HSE run on cubic ZnTe(110)/cubic InAs(110) interface, fit 2 (remark: this method missed its lab check) finished: valence band offset ΔEv (positive if lower in InAs) = -0.17 eV, conduction band offset ΔEc (positive if lower in InAs) = 1.58 eV
r2SCAN+rVV10 with HSE06 band edges run on orthorhombic SrCO3(101)/cubic BeSe(100) interface finished: valence band offset ΔEv (positive if lower in BeSe) = -3.36 eV, conduction band offset ΔEc (positive if lower in BeSe) = -0.29 eV